Compound	System	Theory	Remark	Projectile depth at 1.3 fs [Å]	Projectile depth at 9.8 fs [Å]	Projectile depth at 18.5 fs [Å]	Projectile depth at 27.4 fs [Å]	Projectile depth at 33.6 fs [Å]	Projectile depth at 40.3 fs [Å]
Cl-passivated 2×1 Si(100) surface with each dimer atom capped by a single Cl	one impact of a neutral 25 eV Kr atom, incident along the normal, aimed at a point 0.1 Å from the highest Si atom, on a line that passes 0.75 Å from Cl 1.9 Å above the top and 0.10 Å from Si at the top, slab at 0 K, depths below the host's highest atom, negative above it	r2SCAN molecular dynamics	one trajectory, not a mean	-5.69	-5.04	-4.39	-3.75	-3.37	-3.05